Calculated properties

Compound  Symmetry  Case  Method  Result
Al1 Ga1 Te2  P3m1, #156  -  PBE+D3(BJ)  V/N 30.0 Å³/atom
D0a Cu3Al  -  (100) surface plane, 4.2 Å thin film  GGA-PBE  surface energy σ 1.24 J/m²